Calculated properties

Crystal  Case  Functional  Remark  Log10 of the uptake rate on H-terminated Si over that on SiO2 (150 °C)  Log10 of the uptake rate on H-terminated Si over that on SiO2 (250 °C)  Log10 of the uptake rate on H-terminated Si over that on SiO2 (350 °C)
2×1 reconstruction of Si(100) saturated with one H per dimer atom, compared against amorphous SiO2 carrying 4.1 OH per nm²  initial uptake of tetrakis(ethylmethylamido)hafnium with no inhibitor, at 10 Pa precursor  transition-state theory on r2SCAN+rVV10 (no better than guessing on published processes)  this method missed its lab check on sticking probabilities; first steps on ideal surfaces, not a film's selectivity; one patch of a glass that a learned potential made; the slab has a lower form; this approach missed its lab check on selectivity; uptake on SiO2 may be too high  -6.4  -6.8  -7.1